First-principles data

According to PET-OMat-S (machine-learned potential), Pb2HgSeTe2 [I4/mmm] (remark: without LO-TO splitting) has a highest phonon wavenumber at q = 0 (without LO–TO splitting) of 162 cm⁻¹. According to LDA, RuCo2NiSi2 [P3m1] (remark: without LO-TO splitting) has a highest phonon wavenumber at q = 0 (without LO–TO splitting) of 387 cm⁻¹. At the MACE-MPA-0 (machine-learned potential) level, ZrGeSi2O8 [Pm] (remark: without LO-TO splitting) shows a highest phonon wavenumber at q = 0 (without LO–TO splitting) of 856 cm⁻¹. According to PET-OMat-S (machine-learned potential), Sr3GeH2 [Cmcm] (remark: without LO-TO splitting) has a highest phonon wavenumber at q = 0 (without LO–TO splitting) of 1011 cm⁻¹. According to PET-OMat-S+D3(BJ) (machine-learned potential), Lu2In2SeS5 [Cm] (remark: without LO-TO splitting) has a highest phonon wavenumber at q = 0 (without LO–TO splitting) of 365 cm⁻¹. At the SevenNet-l3i5 (machine-learned potential) level, Ba2Ni3PdP8 [P-4m2] (remark: without LO-TO splitting) shows a highest phonon wavenumber at q = 0 (without LO–TO splitting) of 450 cm⁻¹. At the MACE-MPA-0 (machine-learned potential) level, Mg2HfAl [P4/mmm] (remark: without LO-TO splitting) shows a highest phonon wavenumber at q = 0 (without LO–TO splitting) of 276 cm⁻¹. At the PET-MAD-S 1.6+D3(BJ) (machine-learned potential) level, C5P4 [R3c] (remark: without LO-TO splitting) shows a highest phonon wavenumber at q = 0 (without LO–TO splitting) of 1596 cm⁻¹. According to MACE-MPA-0 (machine-learned potential), Ta8Si [I4/mmm] (remark: without LO-TO splitting) has a highest phonon wavenumber at q = 0 (without LO–TO splitting) of 313 cm⁻¹. According to rVV10, C6BrI2N3O6 [C2] (remark: without LO-TO splitting) has a highest phonon wavenumber at q = 0 (without LO–TO splitting) of 1495 cm⁻¹. At the MACE-MPA-0 (machine-learned potential) level, Ag2SbScSe4 [Ama2] (remark: doubtful: it relaxed to a cell whose proportions differ from the given one's by over 8%; without LO-TO splitting) shows a highest phonon wavenumber at q = 0 (without LO–TO splitting) of 271 cm⁻¹. At the SevenNet-0 (machine-learned potential) level, SrCuSe2 [P4/mmm] (remark: without LO-TO splitting) shows a highest phonon wavenumber at q = 0 (without LO–TO splitting) of 151 cm⁻¹.